Simulation summary

formula; symmetry; system; theory; remark; net spin moment of the cell [μB]; largest spin moment on one atom [μB]
MgZnO2; R-3m; Au_Zn center, 12.5% Au doping, in-plane biaxial strain of -1.5%, (0001) orientation (pseudocubic {111}); DFT-PBEsol; -; 1; 0.460
magnesium oxide; -; P_O center, 1 in every 16 substituted; DFT-r2SCAN; -; 1; 0.316
hexagonal H4NF; -; neutral V_H center (site 1 of 2), 36 atoms/cell; PBE+D3(BJ); -; 1; 0.913
Cd2SnGeO6; R3; Bi_Ge center, 1 in every 4 substituted; DFT (LDA); doubtful; 0.481; 0.078